Calculated properties

Task: estimate the r²SCAN result for Nb3SeS3 (P21/m, #11).
Answer: computed band-gap energy 0.00 eV